DFT results

Within RPBE on r2SCAN geometries, the recoil ejection of O from the surface of bare α-Al2O3(1-102) (outermost surface O, 3-fold coordinated to Al, kicked straight out along the normal, lateral cell area 1.22 nm², 0 K) (remark: not checked against measurements) is found to have a vertical dissociation energy for removing a neutral oxygen atom at fixed geometry of 8.68 eV.

Within HSE06 on r2SCAN geometries, an O atom (bonded to 2 In and 2 Ga at 1.92 to 2.19 Å) in non-crystalline In–Ga–Zn oxide with [In]:[Ga]:[Zn] = 2:1:1 (quenched structure 2, no defects) (remark: such values missed their lab check; a learned potential made the glass) is found to have a ¹⁷O NMR quadrupolar coupling parameter C_Q of -2.54 MHz.